DFT results

[DFT-HSE06] ilmenite-type LiAsO3 (R-3): calculated E_g^dir = 6.06 eV
[r²SCAN+U] Tc4Cr2NaO5F13 (C2): calculated E_g^dir = 1.25 eV